## m-ZrO$_{2}$, F$_\text{O}$-Cl$_\text{O}$ complex, charge +1, spin 1/2, on the O site with 3 Zr at a mean 2.09 Å and the O site with 3 Zr at a mean 2.09 Å, about C1 symmetry, nucleus: O with 4 Zr at 2.14 to 2.27 Å, 2.17 Å from the atom with the most spin
r2SCAN on HSE06 geometries results
¹⁷O NQCC: -0.78 MHz
local spin population from Voronoi analysis: 0.033 electrons

## ordered Hf$_{0.5}$Zr$_{0.5}$O$_{2}$ [Pc, No. 7], Ti$_\text{Hf}$-La$_\text{Zr}$ complex, polar orthorhombic phase, Hf and Zr in alternate (001) planes, charge 0, spin 1/2, about C1 symmetry, nucleus: O with 2 Zr at 2.04 to 2.17 Å and 1 Hf at 2.13 Å, 2.71 Å from the atom with the most spin
r2SCAN on HSE06 geometries results
remark: a lower, rearranged state exists
¹⁷O NQCC: 1.33 MHz
local spin population from Voronoi analysis: 0.023 electrons

## baddeleyite-type HfO$_{2}$, Sr$_\text{Hf}$-Sn$_\text{Hf}$ complex, charge -1, spin 1/2, about C1 symmetry, nucleus: O with 3 Hf at 2.05 to 2.12 Å, 2.71 Å from the atom with the most spin
r2SCAN on HSE06 geometries results
remark: this charge is never the stable one
¹⁷O NQCC: -0.53 MHz
local spin population from Voronoi analysis: 0.026 electrons